Simulation summary

crystal, symmetry, case, experimental value, functional, remark, ionisation energy [eV]
sodium thiophosphate (Na3PS4), -, "(001) slab, thickness: approx. 14 Å, indexing: ordered cell", -, r²SCAN, -, 6.02
PtS7SeZr3, -, two-dimensional structure, -, HSE06@PBE, -, 6.70
MoSSe3Te2W2, -, two-dimensional structure, -, HSE06, doubtful, 5.32
silica (SiO2), -, "(110) slab, t ≈ 12 Å, outermost O atoms replaced with S", -, PBE, -, 7.11
rock-salt sodium chloride(001) slab, Fm-3m, t_film = 14.0 Å, NaCl (Fm-3m): ionisation energy = 9 eV, PBE0@PBE, -, 8.14
aluminum phosphide (AlP), -, "(110) slab, with a thickness of about 12 Å", -, r²SCAN, -, 6.02
AlAsGa2P2(11-20) slab, P3m1, t_film = 5.9 Å, -, PBE, -, 5.41
HfS6Zr2(11-20) slab, P-3m1, t_film = 9.4 Å, -, r²SCAN, -, 5.41
AlInS3(10-10) slab, R-3, t_film = 3.7 Å, -, HSE06@PBE, -, 7.12
ordered WS1.5Se0.5, Cm, "two-dimensional structure, 3 monolayers", -, PBEsol, doubtful, 4.70
tetragonal germanium dioxide(001) slab, -, t_film = 7.2 Å, -, revTPSS, -, 6.98
Br3Cl3Cs2Ti(11-20) slab, R3m, t_film = 14.8 Å, -, PBEsol, -, 6.47
BiI3-type vanadium(III) bromide, -, "two-dimensional structure, 1L nanosheet", -, HSE06, -, 7.48
MgSn2O3, Cmme, "sheet, 1 layer", -, PBE+D3(BJ), -, 4.77
ordered Cs0.5Rb0.5O(100) slab, Imm2, t_film = 10.5 Å, -, HSE06@PBE, -, 3.26
lithium thiogallate (LiGaS2), -, "(11-20) slab, slab thickness of about 8 Å, indexed in the ordered cell, S atoms nearest the surface replaced with O", -, r2SCAN+rVV10, -, 6.02